DFT results

elementary step CH3N(CH)CH* + * → CH3NCH* + CH* on Ir(111) by r2SCAN+rVV10//rev-vdW-DF2 (remark: the same calculation in rev-vdW-DF2 missed its lab check) -> activation barrier from the adsorbed reactant 0.91 eV
the reaction Ru(chd)(CO)2* → Ru(CO)2* + chd* on Ru(0001), chd: 1,3-cyclohexadiene by rev-vdW-DF2 (remark: this method puts whole depositions too far uphill) -> reaction energy (each species adsorbed separately) -0.16 eV
hydroxylated wurtzite ZnO(0001) (5.6 bridging OH/nm²), C atom (bonded to 2 O and C, and to O of the surface) of intact adsorbed acetic acid, surface concentration Γ = 0.92 nm⁻² by r2SCAN+rVV10 (remark: the slab has an unscreened polarization field; at best metastable, as a reacted form is lower; a bond of the surface opens) -> shortest bond length C-O 1.32 Å, longest bond length C-O 1.49 Å, bond length C-C 1.52 Å, bond length C-O (to the surface) 1.45 Å, height above the adsorbate-free surface's top heavy atom 1.1 Å
cleavage of the Si–Ge bond by aqueous HF2⁻ in the SiH(GeH3)2-GeH3 cluster model of SiGe, microsolvated by 3 extra waters, 1 mol/L etchant, associative route by ωB97M-V/C-PCM//B3LYP-D4 (remark: this method missed its lab check; rough, as its top isn't a saddle; ωB97M-V's barriers for Ge and SiGe are far above those from measured etch rates) -> Gibbs energy barrier at 25 °C (largest rise from the reactants or any minimum reached first) 97.2 kJ/mol, log10 of the Eyring rate per bond in s⁻¹ (25 °C, 1 mol/L of etchant) -4.2